Simulation summary

crystal & symmetry & system & functional & calculated band gap E$_g$ [eV] & experimental value \\
\hline
Li$_2$ZnGeSe$_4$ & Pmn2$_1$ & - & HSE06 & 2.4 & Li2ZnGeSe4 (monoclinic, Pc): band gap 2.5 eV (approximate value) \\
Nb$_2$AuAl$_3$ & R$\bar{3}$m & - & HSE06 & 0.0 & - \\
MnAu$_3$Ga & P2$_1$/m & ↑↓↑↓ spin stacking of (010) planes & LDA & 0.0 & - \\
LaGa$_6$Al & P4/mmm & - & OFR2 & 0.0 & - \\
AgPbOBr & P4/nmm & at 2 GPa & DD-RSH-CAM & 2.1 & - \\
MgSbTe2Br & C2/m & on the lattice of MgSbTe2I & PBEsol & 1.1 & - \\
MoNbSeTe3 & P3m1 & - & PBEsol+SOC & 0.0 & - \\
Ca$_4$Zn$_2$N$_2$BiSb & P4/mmm & P4/mmm-ordered, unlike-pair fraction 0% & HSE06 & 0.0 & - \\
ZnS & P6$_3$mc & under biaxial strain of +1% in the (0001) plane & HSE06@PBE & 3.2 & unstrained ZnS (sphalerite, F-43m): band gap 3.6 eV \\
TiCu$_2$Al & P6$_3$/mmc & - & PBEsol & 0.0 & - \\
Mn$_2$FeAs & F$\bar{4}$3m & [111] axis strained uniaxially by -1% & PBEsol & 0.0 & - \\
Al$_2$Te$_3$ & I4$_1$md & - & evGW0@r²SCAN & 3.0 & Al2Te3 (phase not stated): band gap 2.5 eV \\
CuAgCrO4 & I-4 & - & HSE06 & 1.6 & - \\
ScGe$_2$BiTe$_5$ & P3m1 & - & evGW@r²SCAN & 1.0 & - \\
MoMnRuZn & F$\bar{4}$3m & in the unit cell of MoMnFeZn & rVV10 & 0.0 & - \\
Sn4H8N2S2 & C2/c & +1% biaxial strain in the (001) plane & DSH & 3.5 & - \\